Simulation summary

- polar orthorhombic (Pca21) HfO2 with Sn on 18.8% of the cation sites, stress-free, one quasi-random Hf26Sn6O64 cell, single domain, axis 1 the long one and 3 along the polarization as counted from fluorite: PBEsol (remark: not checked against measurements) elastic stiffness C11 262 GPa, elastic stiffness C22 372 GPa, elastic stiffness C33 356 GPa, elastic stiffness C23 112 GPa, elastic stiffness C13 54 GPa, elastic stiffness C12 105 GPa
- reaction CHCHC(C(C)(CH))CHCHC* → CHCHCCHCHC* + CHCC* on Ru(10-11): optB88-vdW//rev-vdW-DF2 (remark: not checked against measurements) energy of reaction with all species adsorbed separately -0.62 eV
- N on O's site in amorphous Ga-Zn oxide (Ga:Zn = 1:5), at an O site originally bonded to Zn at 1.85 Å, Zn at 1.94 Å, Zn at 2.02 Å, Zn at 2.44 Å: r2SCAN (remark: a learned potential made the glass; not checked against measurements, and a related check on crystals missed; one site in one model; includes a lasting rearrangement of the glass) (+/−) charge transition level above the VBM 0.65 eV
- anatase TiO2 (I41/amd), N on O's site next to N on O's site, charge +2, atom: O with 3 Ti at 1.87 to 1.96 Å, 2.8 Å from the defect: r2SCAN ΔSCF (remark: such values missed their lab check) O 1s core-level shift relative to the perfect crystal 0.54 eV, initial-state term of ΔE_B(O 1s) (defective minus perfect crystal) 0.44 eV, final-state contribution to the O 1s core-level shift relative to the perfect crystal 0.10 eV
- Ti segregated to the coincidence interface between Mo(110) and body-centered cubic Ta(110), 1 solute per 0.63 nm², 9:8 surface unit cell match, twist angle 19.5°, Ta strain 1.1% and 1.1%: RPBE (remark: the same calculation in r2SCAN missed its lab check; an idealized interface, with no sites tried inside the Ta; an atom of the conductor has entered the other material) Rice-Wang embrittlement energy per solute atom, signed negative for embrittlers and positive for cohesion enhancers, solute ending up on the Ta fracture surface 1.22 eV
- cleavage of the Ni(CO)3–N2 bond in gas-phase Ni(CO)3(N2): B2GP-PLYP-D3(BJ)//ωB97X-D3(BJ) (remark: not checked against measurements) bond dissociation energy at 0 K 0.71 eV
- CH2CNCH2 adsorbed on Si-terminated NiSi2(111): rev-vdW-DF2 total net Bader charge summed over the adsorbate atoms -1.29 e, work-function difference between the surface with and without the adsorbate, one adsorbate per 1.15 nm² -0.07 eV, highest harmonic wavenumber of the adsorbate 3008 cm^-1
- Si (Fd-3m, cubic), decohesion at a (111) layer of phosphorus atoms substituting for silicon, P coverage 1.95 atoms nm⁻² or 1 per 4 primitive 1×1 cells, no net cell charge, cleavage through a 2.36 Å interlayer gap, P on the relaxed free surface after separation: r2SCAN Bader charge on P -1.25 e, shortest P-Si interatomic distance 2.326 angstrom, P height above the topmost host atom 0.22 angstrom, local magnetic moment on P 0.01 μ_B
- Al(iPr-amd)(C2H5)* dissociation on Al/Ni-terminated NiAl(110) (forming Al(C2H5)* + iPr-amd*), iPr-amd: N,N'-diisopropylacetamidinate: rev-vdW-DF2 (remark: this method puts whole depositions too far uphill) energy of reaction with all species adsorbed separately 0.43 eV
- ordered Ga0.125Al0.875N (Cm, monoclinic), Cr atom occupying a Ga lattice site, ordered alloy, under the most favorable growth conditions for the defect, Δμ_Cr = -0.46 eV and Δμ_Ga = -0.01 eV relative to the elemental phases: r2SCAN with HSE06 band edges (remark: an unsure finite-size correction; not checked against measurements) defect formation energy at the valence band maximum (q = +3) -1.72 eV
- gaseous tris(isopropylcyclopentadienyl)lanthanum (La(iPrCp)3), C atom (bonded to H, 2 C and La; C-C 1.41 Å, C-La 2.83 Å; one of 6 alike), isolated molecular species: HSE06 ΔSCF on r2SCAN+rVV10 geometries (remark: its lab check passed, but lacked some of these elements) C 1s photoelectron peak position on a vacuum-referenced binding-energy scale calibrated with one experimental line 289.34 eV, carbon 1s core-electron binding energy shift (ΔCEBE) from C bonded to 4 H in gaseous CH4 -1.50 eV
- fluorinated α-Al2O3(0001), with 15.3 F per nm², ligand transfer F* + AlCl(CH3)2 → CH3* + AlFCl(CH3), which hands CH3 to a top Al atom (originally bonded to 3 O and 3 F), 1.37 nm² cell: RPBE//r2SCAN+rVV10 (remark: r2SCAN+rVV10 missed its lab check on barriers; a surface atom is also pulled from its site) forward activation barrier starting from the adsorbed reactant 1.81 eV, E_TS relative to the separated reactants 2.02 eV, reverse barrier height referenced to the adsorbed products 1.26 eV
- CaNiGe2 (Cmcm, orthorhombic), DFT-r2SCAN optimised structure, c_0 < a_0 < b_0: HSE06 + Boltzmann transport with a constant relaxation time (remark: the same calculation in r2SCAN missed its lab check on Hall coefficients for a constant mean free path; a component's sign depends on the scattering that is assumed) ordinary Hall coefficient for B ∥ a and ω_cτ ≪ 1 at 295 K (R_H < 0 for electrons) 2.67 ×10⁻¹⁰ m³/C, ordinary R_H at 295 K (H ∥ b, low-field limit, negative if electron-like) 0.421 ×10⁻¹⁰ m³/C, 295 K low-field ordinary Hall coefficient (B along c, electrons negative, holes positive) 0.975 ×10⁻¹⁰ m³/C, directionally averaged low-field Hall coefficient R_0 at T = 295 K 1.36 ×10⁻¹⁰ m³/C
- 4H-SiC, complex formed by a Ge atom occupying a Si lattice site and a H interstitial, 4H polytype, charge 0, spin 1/2, on the quasi-cubic site of Si, about Cs symmetry, nucleus: H with 3 Si at 1.93 to 1.95 Å and 3 C at 2.09 to 2.12 Å, part of the defect and with the most spin: r2SCAN on HSE06 geometries (remark: this charge is never the stable one) ¹H isotropic hyperfine coupling constant 1066 MHz, axial component b of the ¹H hyperfine tensor (with A∥ = a + 2b) -0.47 MHz, Voronoi spin population of the atom 0.470 electrons
- the gas-phase reaction PH2F → PH2 + F: PBE0-D3(BJ) P-F bond distance to the departing ligand in the reactant complex 1.608 angstrom, total Wiberg-Mayer bond order to the leaving ligand 0.71, relaxed stretching force constant of the bond being broken 463 N/m, atoms-in-molecules (AIM) charge on the leaving ligand in the reactant -0.81 e, D_e to unrelaxed fragments 459 kJ mol⁻¹
- Mo(110) with adsorbed BH2OC(CH3)(CHC(CH3)(O)): rev-vdW-DF2 (remark: this method missed its lab check) E_ads (negative if bound) -3.42 eV, formation energy relative to BH3(g), H2O(g), CH4(g) and H2(g) 0.14 eV
- low quartz (SiO2), complex formed by a C atom occupying an O lattice site and a Ge atom occupying a Si lattice site, charge -1, spin 1/2, about C1 symmetry, nucleus: Si with 3 O at 1.63 to 1.65 Å and 1 C at 1.76 Å, 1.76 Å from the atom with the most spin: DD-PBE0 on HSE06 geometries (remark: the isotropic part lacks core polarization) ²⁹Si isotropic hyperfine coupling constant 48.9 MHz, anisotropic ²⁹Si hyperfine constant b (A∥ = a + 2b) -3.04 MHz
- LaRu2Al2B (P4/mmm, tetragonal), relaxed using the r2SCAN functional: r2SCAN + Boltzmann transport with a constant mean free path (remark: this method missed its lab check) apparent carrier concentration from the magnitude of the mean Hall coefficient at 295 K 0.987 ×10²² cm⁻³, Hall mobility per nm of mean free path at 295 K 2.63 cm²/(V s)
- gas-phase dissociative ionization e⁻ + InCl2(NEtMe) → InCl(NEtMe)⁺ (rearranged) + Cl + 2 e⁻: PBE0-D3(BJ)//ωB97X-D3(BJ) (remark: not checked against measurements) E_th (thermochemical, 0 K) 10.66 eV
- SiF4 + HCl → SiClF3 + HF (gas-phase protonolysis): transition-state theory with Eckart tunneling on PBE0-D3(BJ)//ωB97X-D3(BJ) (remark: the same calculation in ωB97M-V missed its lab check on rates) log10 k at 100 °C (high-pressure limit, k in cm³ molecule⁻¹ s⁻¹) -33.1, log10 k at 200 °C (high-pressure limit, k in cm³ molecule⁻¹ s⁻¹) -28.8, log10 k at 300 °C (high-pressure limit, k in cm³ molecule⁻¹ s⁻¹) -25.9, log10 k at 400 °C (high-pressure limit, k in cm³ molecule⁻¹ s⁻¹) -23.8
- SiO2/relaxed Si0.5Ge0.5(001), mean line of the regular Ge atoms inside the Si0.5Ge0.5 in a stack: r2SCAN ΔSCF on HSE06 geometries (remark: one small model of the interface; the alloy is an ordered stand-in) ΔE_B(Ge 2p) relative to GeH4(g) (solid from E_VBM of Si0.5Ge0.5, gas from E_vac) -7.66 eV
- Mg-doped ZnO (P63mc, 1.39% of Zn sites substituted, 5.9×10²⁰ cm⁻³), periodic dopants in charge state q = 0, undoped lattice parameters from r2SCAN, w/o SOC: TASK on r2SCAN geometries (remark: not checked against measurements) CB group velocity divided by that of the pristine host, corrected for supercell folding and taken at the level one electron per impurity atom would reach 1, conduction-band unfolding weight at the nominal Fermi energy for one electron per impurity 100 %, contribution of magnesium orbitals to the conduction band at the hypothetical Fermi surface for one electron per dopant 0.1 %, pre-doping CB weight on the replaced atom at E_F for 1 e⁻ per dopant 0.7 %
- isolated slab with 6 metal-atom layers built from bulk P21/c ZrO2 in the (100) orientation, surface substitution 3 O → 2 N, coverage 1 per 28 Å² on each side: r2SCAN+rVV10 (remark: not checked against measurements) specific surface energy (mean of both faces, relative to the crystal and free NH3 and H2O at 0 K) 4.87 J/m², E_form referenced to monoclinic P21/c bulk and free molecular NH3 and H2O at 0 K 1403.0 meV per cation, energy to replace 3 O of the bare film with 2 N, using NH3 and producing H2O (negative if favored) 5.046 eV, absolute electrostatic potential energy difference between the vacuum regions on either side of the slab 0.00 eV, ionization potential change ΔI compared with the bare slab (bulk valence band top to vacuum level, both faces averaged) -1.86 eV
- aqueous cleavage of the B-N bond of B(OH)2-NHBH2 (a cluster model of boron nitride) by F⁻, plus 3 explicit H2O, etchant conc. 1 M, proceeding associatively: r2SCAN-D4/SMD//B3LYP-D4 (remark: this method missed its lab check) ΔG‡ at 25 °C (maximum rise in G from the reactants or any prior minimum) 102.2 kJ mol⁻¹, log10 of the reaction rate per bond in 1/s from the Eyring equation at 25 °C with 1 M etchant -5.1
- low-density amorphous InGaZnO4 (4.75 g/cm³), Zn atom (bonded to 3 O; 3.89 Å from the defect) at an O vacancy (charge 0; the missing O was bonded to 2 Ga and 1 Zn; nearest metals Ga at 2.1 Å, Ga at 2.4 Å, Zn at 2.6 Å, In at 3.6 Å and In at 3.6 Å): HSE06 on r2SCAN geometries (remark: such values missed their lab check; a learned potential made the glass) ⁶⁷Zn C_Q 49.5 MHz
- interstitial oxygen in amorphous indium gallium zinc oxide (In:Ga:Zn = 4:1:1), at a site where it rests at charge 0 as a peroxide ion, with O bonded to In at 2.12 Å, In at 2.29 Å, and O bonded to Ga at 2.07 Å, In at 2.17 Å, In at 2.49 Å, Fermi level at the conduction band minimum, against ½O2: HSE06 (remark: a learned potential made the glass; not checked against measurements, and a related check on crystals missed; one site in one model; includes a lasting rearrangement of the glass) E_f (q = -2) -0.90 eV
- vacancy-compensated Sr-doped ZrO2 (monoclinic, P21/c) with 6.25% Sr on cation sites and 3.12% vacancies on O sites, coherent with the (111) plane of the polar phase at +2% biaxial strain, in its own most stable orientation, one SQS supercell (Zr30Sr2O62): LDA (remark: not checked against measurements) pseudocubic lattice parameter, shortest axis 4.973 angstrom, middle pseudocubic lattice parameter 5.112 angstrom, longest pseudocubic lattice parameter 5.297 angstrom
- isolated Sc⁰–La⁰ atom pair, lowest-lying state found, unrestricted orbitals: scalar-relativistic r2SCAN number of unpaired electrons (n_α − n_β) at r = 2.4 Å 4
- aqueous oxidation of the Si-C bond of Si(OH)3-CH3 (a cluster model of a low-k organosilicate) by HO2⁻, with 3 extra water molecules treated explicitly, 1 mol L⁻¹ etchant, oxidation via a multistep mechanism: ωB97M-V/SMD//B3LYP-D4 (remark: this method missed its lab check; probably too high, as this functional overestimates saddles with a long O-O bond) Gibbs energy of the second transition state relative to the separated reactants (C-O forms, Si-C breaks, O-O breaks and H transfer, 25 °C) 119.7 kJ/mol
- pristine TiN(100), reaction PhSH → SPh* + H* (by S-H scission, with the H going to the surface's N; PhSH = benzenethiol), A = 1.16 nm² per cell: optB88-vdW//r2SCAN+rVV10 (remark: r2SCAN+rVV10 missed its lab check on barriers) E_TS − E_IS, with the adsorbed state as initial state (IS) 0.21 eV, apparent activation energy relative to the separated reactants -0.97 eV
- native cobalt oxide, modelled as wurtzite CoO(0001) with 5.7 bridging OH/nm², reaction [C2H3O2]* + Ru(tmm)(CO)3 → [C2H3O2]Ru(tmm)(CO)2* + CO (Ru(tmm)(CO)3 = tricarbonyl(trimethylenemethane)ruthenium) at a full inhibitor layer of acetic acid (bound by AcOH + OH* → C2H3O2* + H2O; 5.7 per nm²), less one molecule per cell,, 1.40 nm² surface unit cell, gas-phase pressure of 10 Pa: transition-state theory on HSE06-D3(BJ)//r2SCAN+rVV10 (remark: not checked against measurements; an unconfirmed saddle; with estimated vibrations) log₁₀ of the net reaction rate per surface site (s⁻¹) at 150 °C, side reactions ignored -27.9, log₁₀ of the net reaction rate per surface site (s⁻¹) at 250 °C, side reactions ignored -22.8, log₁₀ of the net reaction rate per surface site (s⁻¹) at 350 °C, side reactions ignored -19.3
- SiClF3 adsorbed on Si/Ti-terminated Ti5Si3(0001): RPBE//rev-vdW-DF2 (remark: the same calculation in rev-vdW-DF2 missed its lab check on binding energies; its magnetic state may differ from rev-vdW-DF2's; the program warned about an electronic state; some starts fell apart, so it may be short-lived) harmonic Gibbs free energy of adsorption at 10 Pa and 200 °C 0.50 eV, harmonic Gibbs free energy of adsorption at 10 Pa and 300 °C 0.76 eV, harmonic Gibbs free energy of adsorption at 10 Pa and 400 °C 1.02 eV